Sr3Al2O6 [I4/mmm] was studied in rigid-ion Morse (force field), where its elastic constant C44 equals 51.04 GPa, its Poisson's ratio (Hill average) equals 0.364, its longitudinal speed of sound in a polycrystal equals 5.926 km/s, its transverse speed of sound in a polycrystal equals 2.739 km/s and its elastic Debye temperature equals 390.1 K.
Within MACE-MPA-0 (machine-learned potential), TiNb2Sn [P42/mmc, no. 131] (remark: doubtful: the cell is unstable against strain in DFT) is found to have an elastic constant C44 of 59.83 GPa, a Poisson's ratio (Hill average) of 0.293, a longitudinal speed of sound in a polycrystal of 5.379 km/s, a transverse speed of sound in a polycrystal of 2.911 km/s and an elastic Debye temperature of 364.4 K.